DFT results

## a-Al2O3/a-SiO2 interface with a nearby oxygen vacancy, 3.2 Å into the amorphous Al2O3 from interface 2, at a site bonded to 3 Al
HSE results
remark: one site in one model
spin-only total magnetic moment of the supercell, charge state -1: 1 Bohr magnetons
nearest Al–Al spacing across the vacancy for q = -1: 2.58 Å
largest Hirshfeld-projected spin on any one atom, an Al atom, charge state -1: 0.23 Bohr magnetons